rev-vdW-DF2 gives an ordered monolayer of the aminosilane C10H17NSi (O-H* + R-SiMe2(NMe2) → O-SiMe2R* + HNMe2, R = phenyl) on hydroxylated rutile SnO2(110), with 4.7 terminal OH and 4.7 bridging OH per nm² (remark: not checked against measurements; sensitive to the slab's thickness; a small difference, which magnifies errors) a ΔE per added molecule (2.33 → 3.11 molecules/nm², ΔE < 0 favorable) of 1.2 eV.
optB88-vdW on rev-vdW-DF2 geometries gives an ordered monolayer of the alcohol C12H26O (R-OH → RO* + H*, R = dodecyl, H* on a surface anion) on uncoated beta-Ga₂O₃(010) (remark: not checked against measurements; the uncoated surface has a lower, rebuilt form; a small difference, which magnifies errors; at one density or more, includes a rearrangement of the surface) a ΔE per added molecule (1.46 → 2.91 molecules/nm², ΔE < 0 favorable) of -2.8 eV.
rev-vdW-DF2 predicts that an ordered monolayer of the carboxylic acid C12H24O3 (R-COOH → RCOO* + ½ H2, R = 11-hydroxyundecyl) on clean W(110) single-crystal surface (remark: not checked against measurements; a small difference, which magnifies errors; at one density or more, a carboxylate has bent over, and binds through its carbon too) has a ΔE per added molecule (3.54 → 4.04 molecules/nm², ΔE < 0 favorable) of -2.5 eV.
BEEF-vdW on rev-vdW-DF2 geometries predicts that an ordered monolayer of the silanetriol C10H7F17O3Si (O-H* + R-Si(OH)3 → O-Si(OH)2R* + H2O, R = 1H,1H,2H,2H-perfluorodecyl) on hydroxylated monoclinic HfO₂(001) at a bridging-OH density of 7.6 nm⁻² (remark: not checked against measurements; the silanes aren't cross-linked; a small difference, which magnifies errors) has a ΔE per added molecule (2.53 → 3.79 molecules/nm², ΔE < 0 favorable) of -1.6 eV.
r²SCAN+rVV10 on rev-vdW-DF2 geometries predicts that an ordered monolayer of the alcohol C8H18O (R-OH → RO* + H*, R = octyl, H* on a surface anion) on unmodified GaN (10-10) surface (remark: not checked against measurements; a small difference, which magnifies errors) has a ΔE per added molecule (2.43 → 3.04 molecules/nm², ΔE < 0 favorable) of -3.5 eV and a ΔE per added molecule (3.04 → 4.06 molecules/nm², ΔE < 0 favorable) of -3.2 eV.
optB88-vdW on rev-vdW-DF2 geometries gives an ordered monolayer of the alcohol C8H18O (R-OH → RO* + H*, R = octyl, H* on a surface anion) on bare RuO2(110) (remark: not checked against measurements; r2SCAN+rVV10's magnetism here may be an artefact; a small difference, which magnifies errors; at one density or more, without spin, though the layer may be magnetic) a ΔE per added molecule (2.55 → 3.40 molecules/nm², ΔE < 0 favorable) of -2.0 eV.
r²SCAN+rVV10 on rev-vdW-DF2 geometries predicts that an ordered monolayer of the phosphonic acid C18H39O3P (R-PO(OH)2 → RPO3H* + ½ H2, R = octadecyl) on clean Pd(111) single-crystal surface (remark: not checked against measurements; r2SCAN+rVV10's magnetism here may be an artefact; a small difference, which magnifies errors; at one density or more, without spin, though the layer may be magnetic) has a ΔE per added molecule (3.81 → 4.36 molecules/nm², ΔE < 0 favorable) of -2.3 eV and a ΔE per added molecule (4.36 → 5.09 molecules/nm², ΔE < 0 favorable) of -1.3 eV.
BEEF-vdW on rev-vdW-DF2 geometries predicts that an ordered monolayer of the phosphonic acid C11H25O3P (R-PO(OH)2 → RPO3H* + ½ H2, R = undecyl) on clean Ta(110) single-crystal surface (remark: not checked against measurements; a small difference, which magnifies errors) has a ΔE per added molecule (3.72 → 4.35 molecules/nm², ΔE < 0 favorable) of -4.1 eV and a ΔE per added molecule (4.35 → 5.21 molecules/nm², ΔE < 0 favorable) of -1.0 eV.
BEEF-vdW on rev-vdW-DF2 geometries gives an ordered monolayer of the carboxylic acid C3H6O2 (R-COOH → RCOO* + ½ H2, R = ethyl) on clean Ni(111) single-crystal surface (remark: not checked against measurements; a small difference, which magnifies errors) a ΔE per added molecule (3.85 → 4.81 molecules/nm², ΔE < 0 favorable) of -0.9 eV and a ΔE per added molecule (4.81 → 5.50 molecules/nm², ΔE < 0 favorable) of 0.5 eV.
rev-vdW-DF2 predicts that an ordered monolayer of the alkyne C14H26 (R-C≡CH → RCC* + ½ H2, R = dodecyl) on clean Au(111) single-crystal surface (remark: not checked against measurements; without the herringbone reconstruction; a small difference, which magnifies errors) has a ΔE per added molecule (3.92 → 4.58 molecules/nm², ΔE < 0 favorable) of -0.8 eV and a ΔE per added molecule (4.58 → 5.49 molecules/nm², ΔE < 0 favorable) of -0.9 eV.
r²SCAN+rVV10 on rev-vdW-DF2 geometries predicts that an ordered monolayer of the carboxylic acid C12H22O2 (R-COOH → RCOO* + H*, R = undec-10-enyl, H* on a surface anion) on pristine m-ZrO₂(-111) (remark: not checked against measurements; a small difference, which magnifies errors) has a ΔE per added molecule (2.25 → 4.51 molecules/nm², ΔE < 0 favorable) of -2.4 eV.
rev-vdW-DF2 gives an ordered monolayer of the alcohol C10H5F17O (R-OH → RO* + ½ H2, R = 1H,1H,2H,2H-perfluorodecyl) on clean Pt(111) single-crystal surface (remark: not checked against measurements; a small difference, which magnifies errors) a ΔE per added molecule (2.50 → 3.00 molecules/nm², ΔE < 0 favorable) of 0.1 eV and a ΔE per added molecule (3.00 → 3.75 molecules/nm², ΔE < 0 favorable) of -0.2 eV.